DFT results

Formula & Space group & System & Method & Remark & Result \\
\hline
interstitial Au in organosilicate glass (SiCOH) with CH$_{2}$ making up a quarter of the inter-silicon bridges & - & total cell charge +3, mean over cells of the lowest-energy site & DFT-r2SCAN & this method missed its lab check; the glass is a bond-switching model & shortest interatomic distance from Au 2.04 Å \\
gallium(III) arsenide (GaAs) & F$\bar{4}$3m & Au substituting for Ga at the Ga core of a 30° Shockley partial, Burgers vector 1/6⟨112⟩, line along ⟨110⟩, glide plane (111), core structure: glide set, with its core atoms paired along the line, one defect per 16.0 Å of line & DFT-r2SCAN & - & nearest-neighbour distance of Au in the bulk, charge state -1 2.49 Å; Löwdin atomic charge on Au in the bulk (q = -1) 0.67 e; m$_{Hirshfeld}$(Au) in the bulk, q = -1 0.20 μB \\
one excess Au atom in hydrogenated a-SiN at 20 at.% H & - & total cell charge +1, mean over cells of the lowest-energy site & DFT-r2SCAN & this method missed its lab check; the glass is a bond-switching model; the guest binds to a flaw of the glass in some cells & shortest interatomic distance from Au 2.11 Å \\